At the HSE06 level, tetragonal (P42/nmc) ZrO2 with Ge on 9.38% of the cation sites (stress-free, one quasi-random Zr29Ge3O64 cell) (remark: the same calculation in r2SCAN+rVV10 missed its lab check; the cell is held, and may deform if free) shows a mean static permittivity (at fixed strain) of 42.2, a lowest principal static permittivity (at fixed strain) of 18.6, a middle principal static permittivity (at fixed strain) of 46.5 and a highest principal static permittivity (at fixed strain) of 61.4. According to harmonic transition-state theory on r²SCAN+rVV10//rev-vdW-DF2, *SiCl2F2 → *SiClF2 + *Cl on t-WSi2(112) (tetragonal phase, Si-terminated) (remark: the same calculation in rev-vdW-DF2 missed its lab check on barriers; the saddle is mainly another motion than the bond's breaking) has a log10 of the forward rate constant in s⁻¹ (200 °C) of 7.1, a log10 of the forward rate constant in s⁻¹ (300 °C) of 8.0, a log10 of the forward rate constant in s⁻¹ (400 °C) of 8.6, a log10 of the backward rate constant in s⁻¹ (300 °C, per site at unit coverages) of -4.6 and a log10 of the reaction probability per collision from the gas (300 °C) of -5.5. According to rev-vdW-DF2, an ordered monolayer of the amine C18H39N (R-NH2 → RNH2*, R = octadecyl) on bare (100)-oriented TiN surface (remark: not checked against measurements; a small difference, which magnifies errors) has a reaction energy per added molecule (on going from 3.20 to 3.74 per nm², negative if favourable) of -2.1 eV and a reaction energy per added molecule (on going from 3.74 to 4.48 per nm², negative if favourable) of -2.2 eV. At the r²SCAN-D4/SMD//B3LYP-D4 with no outer waters level, the aqueous ligand substitution [WO2F2(H2O)2] + HF → [WOF3(OH)(H2O)] + H2O (remark: not checked against measurements, and ωB97M-V/SMD's mean absolute error on binding constants is 8.1 log units) shows a log10 of the equilibrium constant at 25 °C of 4.6. According to r²SCAN+rVV10 with PBEsol's Born charges and ε∞, anatase TiO2 with 1 Zr for Ti in 8 formula units ((101) film at 0% biaxial strain, space group P-42m, the ideal anatase cell's axes, single domain at 0 K and fixed strain) (remark: this method missed its lab check) has a mean static permittivity of 61.3, a static permittivity normal to the film of 71.9, a static permittivity along a of 79.0, a static permittivity along b of 79.1 and a static permittivity along c of 25.8. According to r²SCAN+rVV10, adsorbed AlCl on alpha-cristobalite SiO2(101), 4.9 single SiOH/nm² (molecularly adsorbed at 0.61 per nm²) (remark: at best metastable, as a reacted form is lower in r2SCAN+rVV10) has a shortest bond from adsorbate Al to surface O of 2.09 Å, a shortest hydrogen bond (O-H···Cl, from the surface's H to the acceptor) of 2.37 Å and a largest change in Al-Cl bond length on adsorption of 0.084 Å. According to B2GP-PLYP-D3(BJ)//ωB97X-D3(BJ), WOI2⁻ formation by electron attachment to gas-phase WO2I2 with loss of a neutral oxygen atom (remark: not checked against measurements) has a thermochemical threshold energy at 0 K of 5.24 eV. According to HSE06 on r²SCAN+rVV10 geometries, a free-standing (110) film of 5 cation layers cut from tetragonal (P42/nmc) ZrO2 (indexed on a 3.6 × 3.6 × 5.2 Å cell, bare, held to its symmetry) (remark: not checked against measurements; keeps its phase only while its symmetry is held; the k-mesh can miss a band edge) has an ionisation energy (mean of both faces) of 8.12 eV, an electron affinity (mean of both faces) of 3.47 eV and a calculated band gap (counting any surface states) of 4.7 eV.